Simulation summary

Q: What does SevenNet-0 (machine-learned potential) give for V2WRh(110) in P4/mmm (6.4 Å film)?
A: The E_surf is 2.69 J/m2.

Task: estimate the PBEsol+D3(BJ) result for the (100) surface of In2Al3P5 in C2 (17.8 Å film) (remark: doubtful: it includes the strain energy of another functional's geometry).
Answer: E_surf 1.38 J/m2

Task: estimate the PET-OMAD-S (machine-learned potential) result for AgNbSe3(100) in Cmcm (3.5 Å film).
Answer: E_surf 0.57 J/m2

Q: What does DFT (r2SCAN) give for Ti2PtNiAl2(11-20) in P-6m2 (6.5 Å film)?
A: The E_surf is 2.06 J/m2.

Task: estimate the SCAN+rVV10 result for the (100) surface of SrTiIr in P4/nmm (8.6 Å film) (remark: doubtful: it includes the strain energy of another functional's geometry).
Answer: E_surf 1.36 J/m2

Q: What does DFT (LDA) give for Ti5Mo(110) in P-1 (5.3 Å film) (remark: doubtful: it includes the strain energy of another functional's geometry)?
A: The E_surf is 2.51 J/m2.

Q: What does MEAM (force field) give for the (11-20) surface of Mn3Fe2Co2 in R-3m (4.8 Å film)?
A: The E_surf is 1.85 J/m2.

Q: What does DFT (PBEsol) give for the (0001) surface of Pt7Ag2 in P-31m (13.8 Å film)?
A: The E_surf is 1.57 J/m2.

Q: What does MS-PBEl give for IrIn(100) in C2/m (6.5 Å film) (remark: doubtful: it includes the strain energy of another functional's geometry)?
A: The E_surf is 0.94 J/m2.

Q: What does hybrid DFT (HSE06) give for Zr2TiO6(001) in P42/mnm (14.1 Å film)?
A: The E_surf is 1.98 J/m2.

Task: estimate the MACE-MPA-0 (machine-learned potential) result for HfTiNbN3(11-20) in P3m1 (4.6 Å film).
Answer: E_surf 2.45 J/m2

Q: What does hybrid DFT (HSE06) give for Ga3NP2(010) in Imm2 (5.5 Å film)?
A: The E_surf is 1.00 J/m2.